Formula & Space group & Case & Theory & Remark & Result & experiment \\
\hline
TlAuS2 (thallium gold sulfide) & Cmcm & - & HSE06 & - & crystal density 6.272 g/cm3; average nearest-neighbor distance 2.568 Å; cell length a 4.958 Å; lattice parameter b 14.26 Å; lattice parameter c 6.974 Å; mean distance d_avg of the 8 nearest atoms from the Tl site 3.381 Å & - \\
Pb2Cd2S3Se & P4/mmm & - & MACE-MPA-0 (machine-learned potential) & without LO-TO splitting & highest phonon wavenumber at q = 0 (without LO–TO splitting) 158 cm⁻¹ & - \\
As & R-3m & - & r2SCAN+D3(BJ) & - & calculated Eg 1.53 eV & As (grey amorphous): band gap = 1.2 eV (300 K) \\
Al2O3 & Pna21 & - & DD-r2SCANH & - & calculated direct gap Eg,dir 8.878 eV; median of the optical transition energies 17.12 eV & Al2O3 (hR10, R-3c): band gap = 8.7 eV (ceramic, >99% purity) \\
H2MnO2 & C2/m & - & LDA & - & largest single-site spin moment (m_max) 4.792 μ_B & H2MnO2 (trigonal, P-3m1): ordered moment = 4.9 μB (for Mn, 4.2 K) \\
SbNO & Cc & - & GLLB-SC & - & calculated Eg 3.25 eV & - \\
intermetallic GdYIn2Al4 & P4/mmm & - & HSE06 & - & calculated Eg 0.00 eV & - \\
UHg2 & P6/mmm & - & LDA & - & lowest optical-branch frequency at the BZ center (negative for an imaginary mode) 50.51 cm⁻¹ & - \\
SrCaIrPtSn4 & Amm2 & -1% biaxial strain in the (001) plane & r2SCAN & - & V/N 23.4 Å^3/atom & - \\
NpB12 & Fm-3m & - & LDA & - & DOS within ~0.4 eV of EF 0.408 states/eV per atom; spin polarisation of the electronic states near the Fermi level 41.60 %; largest single-site spin moment (m_max) 2.505 μ_B & - \\
rutile GeO2 & - & - & r2SCAN & doubtful: two programs disagree under PBEsol & ΔE (vs. C2/m phase) -119.7 meV atom⁻¹ & - \\
Ca3MnBi2O9 & P-3m1 & - & HSEsol & - & DOS within ~0.4 eV of EF 0.068 states/eV per atom; spin polarisation of the electronic states near the Fermi level 10.35 %; largest single-site spin moment (m_max) 3.017 μ_B & - \\